According to r2SCAN meta-GGA, the (112̄0) surface plane of Au₂SbTe (space group R3̄m, No. 166) (d_slab = 8.1 Å) has a work function φ of 4.87 eV. According to HISS, the (010) surface plane of Ni₃Cu (space group C2/m, No. 12) (d_slab = 7.4 Å) (remark: doubtful: the run may have ended in a false, metastable or unconverged electronic or spin state) has a magnetic moment of 0.71 Bohr magnetons per atom. At the DFT (PBEsol) level, an Ag dopant on a Li site in LiIrSn₄ (space group Fmmm, No. 69) (site fraction 1/4) shows a substitution energy of 1.19 eV. At the r2SCAN meta-GGA level, Li4SrBi2 (space group C2/m) shows a mean atomic volume of 24.5 Å3/atom. At the r2SCAN meta-GGA level, the (100) surface plane of YAl₃O₆ (space group C2/c, No. 15) (d_slab = 9.6 Å) shows a specific surface energy of 2.12 J/m^2. At the PBEsol+DMFT level, V6Ga2C (space group I4/mmm) shows a largest screened d-shell local moment in the paramagnetic phase of 0.326 μB, a largest instantaneous d-shell moment m_inst of 1.889 μB and a QP mass enhancement of 1.384. At the HSEsol level, the (112̄0) surface plane of CdInSbS (space group R3m, No. 160) (d_slab = 8.8 Å) shows a theoretical minimum vertical band gap of 1.759 eV. According to r²SCAN+D3(BJ), a sheet of Hf2SnS6 (space group P-31m) (1 layer) has a theoretical E_g of 1.18 eV. According to r2SCAN meta-GGA, a N dopant on a C site (site 3 of 4) in Hf₂Ti₃Nb₃C₄ (space group P3m1, No. 156) (site fraction 1/16) has a substitution energy of -1.44 eV. At the r2SCAN meta-GGA level, the (0001) surface of RuCu2Al6 (space group P-3m1) (10.2 Å film) shows a mean NN distance of 2.447 Å, a distance between the top and bottom atomic planes of the slab of 7.902 Å and a shortest nearest-neighbor distance of 2.398 Å. At the BLYP level, the (110) surface plane of ScAg₈ (space group I4/mmm, No. 139) (d_slab = 6.1 Å) shows a specific surface energy of 0.58 J/m^2. At the r²SCAN+SOC level, a neutral H interstitial in Ca₅Ge₃H (space group I4/mcm, No. 140) (periodic cell with 36 atoms) shows an electronic density of states near the Fermi level (within about 0.4 eV) of 0.432 states/eV per atom. According to DFT (PBEsol), a neutral In vacancy (next to 1 In and 3 S) in a sheet of In2TeS (36-atom cell) (remark: doubtful) has a work function φ of 5.66 eV. According to DFT (PBEsol), the (112̄0) surface plane of Hf₂ZnC (space group R3̄m, No. 166) (d_slab = 8.1 Å) has a specific surface energy of 2.47 J/m^2. According to r2SCAN meta-GGA, PtAuBi₂ (space group R3̄m, No. 166) has a cell parameter a of 4.044 Å, a c-axis lattice parameter of 20.78 Å, a ρ of 13.71 g/cm^3, a mean NN distance of 2.861 Å and a shortest nearest-neighbor distance of 2.812 Å. According to r2SCAN meta-GGA, a neutral Al interstitial in In₄AlN₅ (space group Cm, No. 8) (30-atom supercell, referenced to the pure elements) has an E_form of 3.13 eV.